Simulation summary

When Mg at an interstitial site in wurtzite AlN (#186) (defect charge of +2) is calculated with DFT-r2SCAN, the separation between the magnesium atom and each of its 3 nearest nitrogen atoms is 2.00 angstrom, the harmonic magnesium–nitrogen stretch constant for the 3 closest nitrogen atoms is 6.3 eV/Å², the distance from Mg to each of its 4th through 6th closest N neighbors is 2.27 angstrom, the bond-stretching force constant k between Mg and its 4th through 6th closest N atoms is -0.5 eV/Å², the separation between the magnesium atom and each of its 3 nearest aluminum atoms is 2.28 angstrom and the harmonic magnesium–aluminum stretch constant for the 3 closest aluminum atoms is 10.5 eV/Å².
When Sb_W substitutional defect in amorphous W2N (averaged over the different sites) is calculated with DFT-r2SCAN (remark: not checked against measurements; a learned potential made the glass), the E_sub with μ_Sb and μ_W set to the bulk elements is 1.13 eV.
When an O atom (bonded to 3 In and 1 Zn; 3.12 Å from the defect) at an O vacancy holding two H (charge 0; as two H on metals; the missing O was bonded to 2 In, 1 Ga and 1 Zn; nearest metals Ga at 2.2 Å, Zn at 2.2 Å, In at 2.2 Å, In at 2.3 Å and In at 3.6 Å) in non-crystalline In–Ga–Zn oxide with [In]:[Ga]:[Zn] = 10:1:1 is calculated with DFT-r2SCAN (remark: not checked against measurements; a learned potential made the glass; with the core hole its sign may differ), the O 1s binding energy shift without final-state effects, relative to the O average in the defect-free film is 0.33 eV and the initial-state oxygen 1s core-electron binding energy minus that of the same atom without the defect is 0.17 eV.
We ran binary-encounter-Bethe (BEB) theory on Hartree-Fock orbitals with an ωB97M-V threshold on gaseous Hf(MeCp)Me (name: methyl(methylcyclopentadienyl)hafnium) (remark: not checked against measurements; Hartree-Fock's electronic state may differ from DFT's; spin-contaminated) and found that its 50 eV total electron ionisation (EI) cross-section is 21.6 Å², its 70 eV total electron ionisation (EI) cross-section is 22.3 Å², its 100 eV total electron ionisation (EI) cross-section is 21.3 Å², its 200 eV total electron ionisation (EI) cross-section is 16.5 Å², its 500 eV total electron ionisation (EI) cross-section is 9.55 Å² and its 1000 eV total electron ionisation (EI) cross-section is 5.75 Å².